Relaxed structures from a DFT study of the gas-phase protolysis Ir(CH2CHCHCH2)Cp + CH3OH → Ir(CH2CHCHCH2)(CH3O) + CpH

They can include metastable forms and fragments. Learned potentials proposed many of the starting structures.

A free molecule (5 C, 9 H, 1 Ir and 1 O atoms, singlet), relaxed in ωB97X-D3(BJ):
16
pbc="F F F"
Ir -0.416 0.185 0.403
C -0.675 -1.4 -0.878
H -1.559 -1.382 -1.526
H 0.248 -1.642 -1.421
C -0.881 -1.887 0.467
H -1.854 -2.242 0.821
C 0.142 -1.605 1.403
H -0.05 -1.745 2.471
C 1.278 -0.862 0.908
H 1.823 -1.207 0.02
H 1.935 -0.423 1.668
C 0.026 2.869 -0.902
H -0.368 3.892 -0.774
H 1.12 2.895 -0.758
H -0.181 2.54 -1.935
O -0.588 2.013 0.035

The products' complex (10 C, 15 H, 1 Ir and 1 O atoms, singlet), relaxed in ωB97X-D3(BJ):
27
pbc="F F F"
Ir 0.376 -0.137 -0.451
C -0.297 -2.031 0.193
H 0.134 -2.79 -0.47
H -1.358 -2.18 0.406
C 0.485 -1.44 1.229
H 0.055 -1.155 2.192
C 1.792 -0.981 0.862
H 2.338 -0.337 1.56
C 2.239 -1.187 -0.487
H 3.156 -0.671 -0.787
H 2.104 -2.163 -0.966
C -2.62 0.021 0.545
H -3.402 -0.662 0.204
C -2.356 0.341 1.823
H -2.871 -0.053 2.703
C -1.227 1.342 1.891
H -0.415 1.055 2.578
C -0.802 1.478 0.443
H -0.279 2.368 0.084
C -1.672 0.718 -0.36
H -1.893 0.94 -1.407
C 1.656 1.029 -2.832
H 1.501 1.782 -3.627
H 1.699 0.034 -3.311
H 2.643 1.224 -2.37
O 0.615 1.135 -1.892
H -1.6 2.321 2.247
